First-principles data

the reaction HfN* → Hf* + N* on Hf/N-terminated HfN(100) was studied in rev-vdW-DF2 (remark: the program warned about an electronic state), where its Hf-N distance in the transition state (breaking bond) equals 2.97 Å, its magnitude of the transition state's imaginary frequency (rigid slab) equals 41 cm-1, its net Bader charge on the adsorbate in the transition state equals -0.94 e and its zero-point correction to the forward barrier equals -0.03 eV.